Calculated properties

1. tetragonal Zn<sub>3</sub>BeO<sub>4</sub> (#121), light: 220, lifetime: 1, gap: HSE06, bands: semilocal: HSE06, without spin-orbit coupling calculated absorber band gap in the cell 3.38 eV
2. cubic ordered Mg<sub>0.75</sub>Zn<sub>0.25</sub>O (#221), light: 220, lifetime: 1, gap: HSE06, bands: semilocal: HSE06, without spin-orbit coupling calculated absorber band gap in the cell 4.23 eV